Compound	Symmetry	Functional	Formation energy from the elements [eV/atom]
CaMgS2	R-3m	r²SCAN	-2.04
LiVSiO4	Cmcm	r2SCAN+U	-2.77
NaInP2Se6	Fdd2	r²SCAN	-0.52
Ca2PF	Pnma	HSE06	-2.30
LiCa3Zr3TaO12	P21	r²SCAN	-3.44
ErVO4	I41/amd	r2SCAN+U	-3.25
Ti5C4O	R-3m	r²SCAN	-1.37
LaCu2Sb2	P4/nmm	r2SCAN+rVV10	-0.58